{"compound": "α-aluminum(III) oxide", "space_group": "R-3c, rhombohedral", "system": "complex formed by copper in an interstitial position and a carbon dopant on an oxygen site (Cu_i–C_O), charge 0, spin 1/2, about C1 symmetry, nucleus: O with 4 Al at 1.88 to 2.14 Å and 1 Cu at 2.10 Å, 2.1 Å from the atom with the most spin", "method": "hybrid DFT (HSE06)", "¹⁷O A_iso [MHz]": -16.0, "electron–nuclear dipolar coupling constant T for ¹⁷O (A∥ = A_iso + 2T) [MHz]": -5.55, "¹⁷O NQCC [MHz]": 2.60, "EFG asymmetry (Vxx − Vyy)/Vzz": 0.42, "integrated spin magnetization in the atom's Voronoi volume [electrons]": 0.028, "integrated s spin density inside the atomic PAW sphere [electrons]": 0.002}
{"compound": "β-gallium sesquioxide", "space_group": "C2/m, monoclinic", "system": "complex formed by a germanium dopant on a gallium site and a carbon dopant on an oxygen site (GeGa–CO), charge 0, spin 1/2, on the Ga site with 4 O at a mean 1.84 Å and the O site with 3 Ga at a mean 1.87 Å, about C1 symmetry, nucleus: O with 3 Ga at 1.85 to 1.94 Å, 2.96 Å from the atom with the most spin", "method": "PBEsol on HSE06 geometries", "¹⁷O A_iso [MHz]": -9.80, "electron–nuclear dipolar coupling constant T for ¹⁷O (A∥ = A_iso + 2T) [MHz]": -5.53, "¹⁷O NQCC [MHz]": 6.44, "integrated spin magnetization in the atom's Voronoi volume [electrons]": 0.038}
{"compound": "cubic yttrium sesquioxide", "system": "complex formed by a hafnium dopant on an yttrium site and a hafnium dopant on an yttrium site (HfY–HfY), charge -1, spin 1/2, on the Y site with 6 O at a mean 2.28 Å and the Y site with 6 O at a mean 2.28 Å, about C1 symmetry, nucleus: O with 4 Y at 2.23 to 2.34 Å, 2.27 Å from the atom with the most spin", "method": "DD-PBE0 on HSE06 geometries", "¹⁷O A_iso [MHz]": -15.3, "electron–nuclear dipolar coupling constant T for ¹⁷O (A∥ = A_iso + 2T) [MHz]": -2.93, "¹⁷O NQCC [MHz]": -0.70, "integrated spin magnetization in the atom's Voronoi volume [electrons]": 0.056}
{"compound": "alpha-quartz silicon(IV) oxide", "system": "complex formed by a sulfur dopant on an oxygen site and a boron dopant on a silicon site (SO–BSi), charge +2, spin 1/2, about C1 symmetry, nucleus: O with 1 S at 1.58 Å and 1 Si at 1.74 Å, 1.58 Å from the atom with the most spin", "method": "hybrid DFT (HSE06)", "¹⁷O A_iso [MHz]": -23.0, "electron–nuclear dipolar coupling constant T for ¹⁷O (A∥ = A_iso + 2T) [MHz]": -33.2, "¹⁷O NQCC [MHz]": -9.67, "EFG asymmetry (Vxx − Vyy)/Vzz": 0.21, "integrated spin magnetization in the atom's Voronoi volume [electrons]": 0.181, "integrated s spin density inside the atomic PAW sphere [electrons]": 0.004}